{"compound": "ZrAgCu", "space_group": "P-6m2", "system": "Sc substituting for Zr, 1 in 12", "method": "r2SCAN+SOC", "DOS within ~0.4 eV of EF [states/eV per atom]": 0.639}
{"compound": "HfRh6Ge3P", "space_group": "P-6m2", "system": "Ga substituting for Ge, 1 in 9", "method": "r2SCAN+rVV10", "DOS within ~0.4 eV of EF [states/eV per atom]": 0.435}
{"compound": "orthorhombic Ga3AlNAs3", "space_group": "Pmm2, no. 25", "method": "hybrid DFT (HSE06)", "DOS within ~0.4 eV of EF [states/eV per atom]": 0.017}
{"compound": "trigonal CaMg8Y3", "space_group": "P3m1, no. 156", "system": "neutral C in an interstitial position (C_i), 36 atoms/cell", "method": "hybrid DFT (HSE06)", "DOS within ~0.4 eV of EF [states/eV per atom]": 0.647}
{"compound": "cubic MoSe2", "space_group": "Pa-3, no. 205", "method": "revTPSS", "DOS within ~0.4 eV of EF [states/eV per atom]": 0.347, "spin polarisation near the Fermi level [%]": -38.58, "maximum site-projected spin moment [μ_B]": 1.926}
{"compound": "tetragonal FeRh2Pt", "space_group": "P4/mmm, no. 123", "method": "hybrid DFT (HSE06)", "DOS within ~0.4 eV of EF [states/eV per atom]": 0.465, "spin polarisation near the Fermi level [%]": 14.41, "maximum site-projected spin moment [μ_B]": 3.708}
{"compound": "rhombohedral CrTi2ZrN4", "space_group": "R3m, no. 160", "system": "C dopant on a N site (C_N) (next to 3 Cr and 3 Ti), on 1 of 16 sublattice sites", "method": "DFT (PBEsol)", "DOS within ~0.4 eV of EF [states/eV per atom]": 0.392, "spin polarisation near the Fermi level [%]": 3.64, "net magnetic moment of the simulation cell (spin only) [μ_B]": 8.247, "maximum site-projected spin moment [μ_B]": 2.007}
{"compound": "tetragonal Nb14WZn", "space_group": "P4/mmm, no. 123", "system": "neutral Nb vacancy (V_Nb) (site 1 of 5), 32 atoms/cell", "method": "hybrid DFT (HSE06)", "DOS within ~0.4 eV of EF [states/eV per atom]": 0.902}
{"compound": "trigonal Pd2Ge", "space_group": "P31m, no. 157", "system": "Bi dopant on a Ge site (Bi_Ge) (site 1 of 2), on 1 of 9 sublattice sites", "method": "DFT (PBEsol)", "remark": "doubtful: it relaxed to a cell whose proportions differ from the given one's by over 8%", "DOS within ~0.4 eV of EF [states/eV per atom]": 0.233}
{"compound": "triclinic MgCoZn11", "space_group": "P-1, no. 2", "method": "DFT (PBEsol)", "DOS within ~0.4 eV of EF [states/eV per atom]": 0.347}
{"compound": "cubic Zr3Ag", "space_group": "Pm-3n, no. 223", "system": "Cu dopant on an Ag site (Cu_Ag), on 1 of 8 sublattice sites", "method": "vdW-DF2", "DOS within ~0.4 eV of EF [states/eV per atom]": 1.202}
{"compound": "tetragonal Y2PdGa7", "space_group": "P-4m2, no. 115", "method": "rev-vdW-DF2", "DOS within ~0.4 eV of EF [states/eV per atom]": 0.314}
{"compound": "trigonal VMo3Ga2C2", "space_group": "P3m1, no. 156", "system": "neutral Mo-on-vanadium antisite defect (Mo_V), 32 atoms/cell", "method": "DFT-LDA", "DOS within ~0.4 eV of EF [states/eV per atom]": 0.603}
{"compound": "hexagonal HfTaNb4N6", "space_group": "P-6m2, no. 187", "method": "MS-B86bl", "DOS within ~0.4 eV of EF [states/eV per atom]": 0.234}
{"compound": "monoclinic Ba2Pt8As", "space_group": "Cm, no. 8", "system": "neutral Pt vacancy (V_Pt) (next to 1 As and 7 Pt), 33 atoms/cell", "method": "DFT (r2SCAN)", "DOS within ~0.4 eV of EF [states/eV per atom]": 0.514}
{"compound": "hexagonal Zr5Pb3Sb", "space_group": "P63/mcm, no. 193", "system": "Al dopant on a Pb site (Al_Pb), on 1 of 12 sublattice sites", "method": "hybrid DFT (HSE06)", "DOS within ~0.4 eV of EF [states/eV per atom]": 0.390}